Calculated properties

When a Ga atom (bonded to 5 O at 1.83 to 2.04 Å) in amorphous InGaZnO4 with a low mass density of 5.24 g cm⁻³ (defect-free, quenched sample 3) is calculated with LAK on r2SCAN geometries (remark: such values missed their lab check; a learned potential made the glass), the nuclear quadrupole coupling constant C_Q of ⁷¹Ga is -25.4 MHz.